Zn2Pt2LaCa [P-3m1] was studied in HSE, where its calculated energy band gap equals 0.00 eV.
Within PET-MAD-S 1.6 (machine-learned potential), Al2InPAs2 [I-4m2] is found to have an E_f of -0.55 eV atom⁻¹.
Ag2Au2CaBa [P-3m1] (at 8 GPa) was studied in HSE, where its mean atomic volume equals 23.0 Å³ per atom.
Within r²SCAN, Rb4SeS5 [Cm] is found to have an average first-shell bond length around the Rb site of 3.653 Å.
GaSr2O3H [I4mm] was studied in r²SCAN, where its hole effective mass (harmonic mean over directions) equals 1.332 m_e.
Sc2PdAl6 [P-3m1] was studied in GGA-PBEsol, where its E_f equals -0.50 eV atom⁻¹.
hexagonal Pd2Ge [P-62m] (+1% biaxial strain in the (0001) plane) was studied in r²SCAN, where its D(E) averaged from about 0.2 eV below to about 0.2 eV above EF equals 0.234 states/eV per atom, its strain energy Es equals 1.402 meV per atom and its direction-averaged in-plane stress σip (positive for tension) equals 1.363 GPa.
Within r²SCAN, In4P3N [Cm] is found to have a density ρ of 5.126 g/cm3, a mean distance to the closest neighbouring atom of 2.368 Å, an a-axis length of 14.86 Å, a cell length b of 4.018 Å, a length of lattice vector c of 6.941 Å and a lattice angle β of the conventional cell of 117.8 °.
AuPO4 [I-4] was studied in PET-MAD-S 1.6 (machine-learned potential), where its bulk modulus K equals 68 GPa.
Within GGA-PBEsol, Ca2RbCsP2 [P4mm] is found to have a lowest zone-center optical phonon frequency (negative if imaginary) of 51.39 cm-1, an ε∞ (isotropic average) of 5.846, a direction-averaged lattice contribution to the thermal conductivity at 300 K of 1.843 W m-1 K-1, a κ_lat ⊥ c at 300 K of 2.370 W m-1 K-1, a lattice thermal conductivity in the c direction at 300 K of 0.788 W m-1 K-1 and a mean κ_lat of the monoisotopic crystal at T = 300 K of 1.860 W m-1 K-1.
HgMg3Te4 [P-43m] (+3% uniaxial strain along [001], other dimensions held) was studied in r2SCAN+D3(BJ), where its strain energy Es equals 4.588 meV per atom and its σ (uniaxial, tension positive) equals 1.482 GPa.
Within MACE-MPA-0 (machine-learned potential), γ-germanium nitride [Fd-3m] is found to have a mean atomic volume of 10.3 Å³ per atom.
Within GGA-PBEsol, Al3As2Bi [Imm2] is found to have an E_f of -0.22 eV atom⁻¹.
Within GGA-PBEsol, Ir2Ru [Immm] is found to have a calculated energy band gap of 0.00 eV.
Bi3SbSe2Te4 [R3m] (+0.75% uniaxial strain along [1-100]) was studied in rVV10 (remark: without LO-TO splitting), where its ω_max(Γ) equals 158 cm-1.
Within DFT-LDA, Zn4SSeTe2 [P3m1] is found to have an E_f of -0.54 eV atom⁻¹.